* weberite-type Ag<sub>2</sub>NiGaF<sub>7</sub>, (0 1 1) slab, terminated by Ag (out of AgNi<sub>2</sub>Ga), with 3 F beneath, from the bulk band edges: HSE06 hybrid DFT conduction band minimum below the vacuum level 3.91 eV
* AgZn3InS5 [P1], Zn on Ag's site, site 1a at 0.5 0.52 0.6: HSE06 hybrid DFT trap level E<sub>t</sub> − E<sub>v</sub> (+/0) 2.37 eV, trap depth E<sub>c</sub> − E<sub>t</sub> (+/0) 0.03 eV